{"formula": "the reaction NH2* → NH* + H* on Ru(10-11)", "xc": "r²SCAN+rVV10//rev-vdW-DF2", "remark": "the same calculation in rev-vdW-DF2 missed its lab check", "activation barrier from the adsorbed reactant [eV]": 0.71}